| formula | case | functional | remark | relative electronic energy of the quartet state (sextet = 0) [eV] |
|---|---|---|---|---|
| gaseous Cr(CO)3⁻ | sextet, anion of: tricarbonylchromium | ωB97M-V//ωB97X-D3(BJ) | the quartet is spin-contaminated, so the true gap may differ much; a ground state's spin is unsure | 0.13 |